Computed values

Al1 Ga3 O8 Si1 [Cm]
functional: HSEsol
remark: doubtful: it includes the strain energy of another functional's geometry
mixing energy relative to Al4SiO8 and Ga4SiO8 in the C2/m structure: -4.260 meV atom⁻¹